Simulation summary

wurtzite AlN (P63mc), B on Al's site next to C on N's site, charge +2, spin 1/2, about Cs symmetry, nucleus: Al with 3 N at 1.85 to 1.89 Å and 1 C at 2.33 Å, 2.33 Å from the atom with the most spin, mean of 2 alike by PBEsol on HSE06 geometries => ²⁷Al nuclear quadrupole coupling constant (NQCC) 14.8 MHz, ∫(ρ↑ − ρ↓) dV over the atom's Voronoi cell 0.046 electrons